Computed values

## GaAs covered by Ti$_{0.9}$Sc$_{0.1}$O$_{1.95}$
dielectric-dependent PBE0 results
remark: a learned potential made the glass; this method failed its lab check
calculated insulator gap: 4.767 eV

## film of BaS$_3$ (100) [P$\bar{4}$2$_1$m] on Mg$_3$NF$_3$ (100) [Pm$\bar{3}$m]
r²SCAN+rVV10 with HSE06 band edges results
valence offset (film less substrate): 0.37 eV
conduction offset (film less substrate): -2.66 eV

## C2/m TaSb2(20-1) on Pbca ZnAs(001)
r²SCAN+rVV10 results
remark: this method failed a lab check: work of separation
work of separation: 0.91 J/m²

## ScRh$_3$ (110) [Pm$\bar{3}$m]/Sr$_3$P$_4$ (010) [Fdd2] junction
r²SCAN+rVV10 results
remark: this method failed a lab check: work of separation
work of separation: 3.04 J/m²